Simulation summary

HSE06 on r2SCAN+rVV10 geometries run on free-standing ZrO₂ slab (parent phase: tetragonal P42/nmc, orientation: (110), cation layers: 8), 2 adsorbed H₂O per face per 26 Å² surface unit cell, indices based on a 3.6 × 3.6 × 5.2 Å unit cell (remark: not checked against measurements) finished: total energy referenced to the bulk monoclinic (P21/c) crystal and isolated H₂O molecules at T = 0 K = 70.8 meV per cation, ΔE_bulk of the parent phase relative to the m-phase (P21/c) = 95.3 meV per cation
PBEsol on r2SCAN+rVV10 geometries run on unsupported (1̄11) nanosheet comprising 8 cationic layers of m-Hf₀.₅Zr₀.₅O₂ (P21/c), cations ordered in alternating Hf and Zr planes, 4 H₂O per surface, in-plane cell area 44 Å² (remark: not checked against measurements) finished: total energy referenced to the bulk monoclinic (P21/c) crystal and isolated H₂O molecules at T = 0 K = -88.4 meV per cation
one-shot HSE06 on r2SCAN+rVV10 orbitals and geometries run on freestanding HfO₂ membrane with (001) faces and 6 cation layers, derived from the centrosymmetric Pbcn polymorph, 1 adsorbed H₂O per face per 28 Å² surface unit cell, indices based on a 4.9 × 5.7 × 5.2 Å unit cell (remark: not checked against measurements) finished: total energy referenced to the bulk monoclinic (P21/c) crystal and isolated H₂O molecules at T = 0 K = 271.4 meV per cation, ΔE_bulk of the parent phase relative to the m-phase (P21/c) = 65.4 meV per cation